Calculations on TaV2C (space group #129) with DFT (PBEsol) yield a logarithmic average phonon frequency ω_log of 23.1 meV, a London magnetic penetration depth of the defect-free crystal of 67 nm, a superconducting coherence length in the clean limit of 138 nm, a superconducting gap variation over the Fermi surface of 69 % and a λep⟨(ħω)²⟩ of 428 meV².

With DFT (PBEsol), we obtain for fcc La a logarithmic average phonon frequency ω_log of 6.5 meV, a London magnetic penetration depth of the defect-free crystal of 62 nm, a superconducting coherence length in the clean limit of 9 nm, a superconducting gap variation over the Fermi surface of 11 % and a λep⟨(ħω)²⟩ of 122 meV².